Simulation summary

| Compound | Case | Functional | Remark | Result |
|---|---|---|---|---|
| regular Si–Si pair bond in the near-interface region of SiO$_2$ on Si(001) | 0.2 Å into the amorphous SiO2 from interface 2, total charge 0, reaction: Si-Si + NH3 → Si-NH2 + H-Si | HSE06 + transition-state theory with a kT/h prefactor | one path at one site in one model; the bonds that change differ from those named; not checked against measurements | log10 k$_f$ (k$_f$ in s⁻¹, ZPE-corrected) at 125 °C -23.8; log10 k$_f$ (k$_f$ in s⁻¹, ZPE-corrected) at 400 °C -8.6; log10(k$_{rev}$/s⁻¹) with zero-point energy correction at 125 °C 2.6; log10(k$_{rev}$/s⁻¹) with zero-point energy correction at 400 °C 7.1 |
| ordinary Si-Si bond close to the interface of SiO$_2$ with Si$_{0.75}$Ge$_{0.25}$(001) coherently strained to Si | 1.6 Å into the Si0.75Ge0.25 from interface 1, total charge 0, reaction: Si-Si + HCl → Si-Cl + H-Si | RPBE + transition-state theory with a kT/h prefactor | one path at one site in one model; more than one step, with one saddle converged; not checked against measurements | log10 k$_f$ (k$_f$ in s⁻¹, ZPE-corrected) at 125 °C -3.3; log10 k$_f$ (k$_f$ in s⁻¹, ZPE-corrected) at 400 °C 3.6; log10(k$_{rev}$/s⁻¹) with zero-point energy correction at 125 °C 4.2; log10(k$_{rev}$/s⁻¹) with zero-point energy correction at 400 °C 8.0 |
| a C dangling bond (backed by three C, a C on a Si site of the top layer) near the interface of SiO2 on the polar faces of 4H-SiC (model 4) | 0.9 Å into the 4H-SiC from interface 1, the Si face, (0001), of 4H-SiC against SiO2, total charge -1, reaction: C-H + H in a bond of the channel → bare C + H2 | HISS + transition-state theory with a kT/h prefactor | one path at one site in one model; the bonds that change differ from those named; the same calculation in HSE06 missed its lab check | log10 k$_f$ (k$_f$ in s⁻¹, ZPE-corrected) at 125 °C -9.3; log10 k$_f$ (k$_f$ in s⁻¹, ZPE-corrected) at 400 °C 0.0; log10(k$_{rev}$/s⁻¹) with zero-point energy correction at 125 °C 7.2; log10(k$_{rev}$/s⁻¹) with zero-point energy correction at 400 °C 9.8 |
| threefold-coordinated Ga atom with one dangling bond and three N neighbours, near the interface between Si$_3$N$_4$ and the polar faces of Al$_{0.25}$Ga$_{0.75}$N | 0.6 Å into the Al0.25Ga0.75N from interface 1, the metal face, (0001), of Al0.25Ga0.75N against Si3N4, total charge 0, reaction: among the atoms of Ga• + HF, a step that breaks Al-H and N-H and forms H-H | HISS + transition-state theory with a kT/h prefactor | one path at one site in one model; a more direct path may be much lower; a carrier stays in the bands, so the reacting atoms have another charge; not checked against measurements | log10 k$_f$ (k$_f$ in s⁻¹, ZPE-corrected) at 125 °C 0.8; log10 k$_f$ (k$_f$ in s⁻¹, ZPE-corrected) at 400 °C 6.0 |
| non-defect Ga-O bond near the interface of a-InGaZnO$_4$ covered by a-Al$_2$O$_3$ | 2.3 Å into the amorphous InGaZnO4 from interface 1, total charge 0, reaction: among the atoms of Ga-O + HF, a step that breaks Ga-O and O-H and forms O-H | r²SCAN + transition-state theory with a kT/h prefactor | one path at one site in one model; a more direct path may be much lower; not checked against measurements | log10 k$_f$ (k$_f$ in s⁻¹, ZPE-corrected) at 125 °C 7.9; log10 k$_f$ (k$_f$ in s⁻¹, ZPE-corrected) at 400 °C 10.2; log10(k$_{rev}$/s⁻¹) with zero-point energy correction at 125 °C 5.9; log10(k$_{rev}$/s⁻¹) with zero-point energy correction at 400 °C 9.0 |
| Si dangling-bond defect with one Si-O and two Si-Si back bonds near the interface between the HfO$_2$/SiO$_2$ gate dielectric and Si(001) (model 2) | 0.5 Å into the Si from interface 4, the lower (001) face of Si against SiO2, total charge 0, reaction: Si• + H2 → Si-H + H | HSE06 + transition-state theory with a kT/h prefactor | one path at one site in one model; the released atom ends up bonded, not free; this method missed its lab check | log10 k$_f$ (k$_f$ in s⁻¹, ZPE-corrected) at 125 °C 1.8; log10 k$_f$ (k$_f$ in s⁻¹, ZPE-corrected) at 400 °C 6.6; log10(k$_{rev}$/s⁻¹) with zero-point energy correction at 125 °C 0.0; log10(k$_{rev}$/s⁻¹) with zero-point energy correction at 400 °C 5.5 |
| a Ga dangling bond (backed by three N) near the interface of Si3N4 on the polar faces of GaN | 0.6 Å into the GaN from interface 1, the Ga face, (0001), of GaN against Si3N4, total charge 0, reaction: Ga-H → bare Ga + H on a nearby anion | r²SCAN + transition-state theory with a kT/h prefactor | one path at one site in one model; not checked against measurements | log10 k$_f$ (k$_f$ in s⁻¹, ZPE-corrected) at 125 °C -6.2; log10 k$_f$ (k$_f$ in s⁻¹, ZPE-corrected) at 400 °C 1.9 |
| a Ga dangling bond (backed by three N) near the interface of SiO2 on the polar faces of GaN | 0.7 Å into the GaN from interface 1, the Ga face, (0001), of GaN against SiO2, total charge 0, reaction: Ga• + H2O → Ga-OH + H | LC-ωPBE + transition-state theory with a kT/h prefactor | one path at one site in one model; the dangling bond's spin starts on another atom; the released atom ends up bonded, not free; more than one step, with one saddle converged; not checked against measurements | log10 k$_f$ (k$_f$ in s⁻¹, ZPE-corrected) at 125 °C -9.3; log10 k$_f$ (k$_f$ in s⁻¹, ZPE-corrected) at 400 °C 0.0 |